{"compound": "CoPt3", "space_group": "Pm-3m", "system": "Bi substituting for Pt, 1 in 24", "method": "MACE-MPA-0 (machine-learned potential)", "substitution energy [eV]": 0.91}